crystal & system & functional & E_form [eV] \\
\hline
cubic Laves phase ScNi2 & neutral V_Sc, 24-site supercell, μ_Ni at the Ni-rich limit & r²SCAN & 0.4 \\